DFT results

## ScTa₂Ir₉ in No. 123
r2SCAN results
formation energy per atom: -0.74 eV atom⁻¹

## Ca₃O₂(AsO₄) in No. 36
r2SCAN results
formation energy per atom: -2.52 eV atom⁻¹

## K₂GaPuBr₆ in No. 14
r2SCAN+U results
formation energy per atom: -1.71 eV atom⁻¹

## SmCoSb₃ in No. 57
r2SCAN results
formation energy per atom: -0.58 eV atom⁻¹

## Ba₂NpMoO₆ in No. 12
r2SCAN+U results
formation energy per atom: -3.09 eV atom⁻¹

## Cu₁₄ZnSi in No. 38
r2SCAN results
formation energy per atom: -0.01 eV atom⁻¹

## NiPdSi₂ in No. 26
r2SCAN results
formation energy per atom: -0.48 eV atom⁻¹

## SrMnGe₂S₆ in No. 15
r2SCAN+rVV10 results
formation energy per atom: -0.88 eV atom⁻¹

## ordered Sr₀.₂₅Ca₀.₇₅Ag₂ in No. 160
r2SCAN results
formation energy per atom: -0.23 eV atom⁻¹

## MnPt₃Cu in No. 63
r2SCAN results
formation energy per atom: -0.41 eV atom⁻¹

## Eu6IO12 in R-3
r2SCAN results
formation energy per atom: -2.66 eV atom⁻¹

## ScTiCo₄Al₂ in No. 123
r2SCAN results
formation energy per atom: -0.53 eV atom⁻¹